First-principles data

| Formula | Symmetry | Case | Functional | Remark | Result |
|---|---|---|---|---|---|
| orthorhombic barium platinum sulfide Ba3PtS2 | Immm, orthorhombic | - | r2SCAN+rVV10 | - | specific heat capacity at constant volume c_V (T = 298 K) 0.216 J g⁻¹ K⁻¹ |
| rhombohedral calcium bismuth oxide CaBi3O6 | R-3, rhombohedral | conduction electrons | r2SCAN + SOC | The undoped crystal's own electrons and holes change the coefficient by 10 μV/K or more up to 10²¹ per cm³ at 300 K, up to 10²¹ at 600 K and up to 10²¹ at 900 K, and the second set's often at heavier doping and lower temperature too. Those values, of which some even have their sign reversed, hang on the overlap, and on giving electrons and holes the same relaxation time. r2SCAN can close a real gap. HSE06 gives these bands no gap | thermoelectric power at 900 K and a carrier density of 1e+18 cm⁻³ 20 μV/K; thermoelectric power at 900 K and a carrier density of 1e+19 cm⁻³ 20 μV/K; thermoelectric power at 900 K and a carrier density of 1e+20 cm⁻³ 22 μV/K; thermoelectric power at 900 K and a carrier density of 1e+21 cm⁻³ 37 μV/K |
| hexagonal BaZnOTe | P63mc, hexagonal | - | r2SCAN+rVV10 | - | phonon free energy F_ph(50 K) 32 meV per atom; phonon free energy F_ph(100 K) 26 meV per atom; phonon free energy F_ph(200 K) 4 meV per atom; phonon free energy F_ph(298 K) -28 meV per atom; phonon free energy F_ph(600 K) -171 meV per atom; phonon free energy F_ph(1000 K) -419 meV per atom |
| monoclinic yttrium aluminum telluride YAlTe2 | Pm, monoclinic | - | r2SCAN+rVV10 | - | rms vibrational amplitude of Te in the a direction at 298 K 0.085 Å; rms displacement of Te along the b axis at 298 K 0.089 Å; √⟨u_c²⟩ of Te at 298 K 0.087 Å |